DFT results

* lone Rh adatom on Rh(111) precovered with 0.25 ML of I: transition-state theory on r²SCAN+rVV10 (remark: not checked against measurements; the program warned about an electronic state; the slab's magnetism may be an artefact; the added element's arrangement is assumed; the prefactor is assumed, and may be tenfold off) per-path rate constant for hopping in the lowest-barrier direction at 25 °C 4.5e+06 s⁻¹, per-path rate constant for hopping in the lowest-barrier direction at 100 °C 9.7e+07 s⁻¹, per-path rate constant for hopping in the lowest-barrier direction at 250 °C 3.5e+09 s⁻¹, per-path rate constant for hopping in the lowest-barrier direction at 400 °C 2.7e+10 s⁻¹
* F/Si(100)-(2×1) (1 ML, one F per dimer atom), surface F atom (bonded to In of the adsorbate; 1.1 Å below the adsorbate-free surface's top heavy atom) beside reacted InMe3 (split into C2H6FIn (with F from the slab, with no bond to the surface) and CH3 (on Si)), surface coverage 0.85 nm⁻²: r²SCAN ΔSCF on r²SCAN+rVV10 geometries (remark: its lab check passed, but had no case like this; other products may be lower) F 1s XPS peak position on a binding-energy scale zeroed at the adsorbate-free surface's vacuum level and calibrated with one measured line 689.37 eV
* gas-phase dissociation In(NMe2) → In + NMe2: CCSD(T)//ωB97X-D3(BJ) (remark: not checked against measurements) bond dissociation energy at 0 K 2.53 eV
* Cu (Fm-3m), interstitial-substitutional N-S pair (S on the Cu site), separated by 3.97 Å, 1 host atom adjacent to both, 6 Cu around N, 108-site supercell: RPBE on rescaled r²SCAN geometries (remark: not checked against measurements; may not be converged with the k-mesh) binding energy of the complex (positive if association is favoured) -0.023 eV
* tetragonal (P42/nmc) ZrO2 with Y on 6.25% of the cation sites and compensating vacancies on 1.56% of the O sites, clamped to the polar phase's (111) plane at -2% biaxial strain, in its own lowest orientation, one quasi-random Zr30Y2O63 cell: PBEsol (remark: not checked against measurements) ⟨ε∞⟩ 5.47
* aqueous conversion of [In(C6H4O2)(H2O)4]⁺ (octahedral, singlet, ligand bound by 2 phenolic O) to [In(C6H5O2)(OH)(H2O)4]⁺ (octahedral, singlet, ligand bound by 1 phenolic O, protonated at phenolic O), balanced by liquid water; ligand, in any protonation state: catecholate: r²SCAN-D4/SMD//B3LYP-D4 with no outer waters (remark: not checked against measurements) Gibbs energy change under standard-state conditions at 25 °C 23.3 kJ mol⁻¹
* gaseous Ru(chd)(CO), name: carbonyl(1,3-cyclohexadiene)ruthenium: ωB97M-V//ωB97X-D3(BJ) energy of the optimised cation relative to the vertically ionised molecule -0.77 eV, anion energy change on optimisation from the neutral molecule's geometry -0.16 eV
* gas-phase reaction ZnMe(nBu) → ZnMe + nBu: ωB97M(2)//PBE0-D3(BJ) (remark: the same calculation in ωB97M-V missed its lab check) bond-breaking enthalpy at 298 K 294.3 kJ mol⁻¹